Compound & Symmetry & Functional & Remark & Mixing energy relative to KNi$_{2}$Te$_{2}$ and KNi$_{2}$Se$_{2}$ in the I4/mmm structure [meV atom⁻¹] \\
\hline
KNi$_{2}$TeSe & Cmcm & r2SCAN meta-GGA & doubtful: the cell and its end members may not have kept one structure & -0.189 \\
ordered KNi$_{2}$Te$_{1.5}$Se$_{0.5}$ & Amm2 & DFT (PBEsol) & doubtful: the cell and its end members may not have kept one structure & 1.039 \\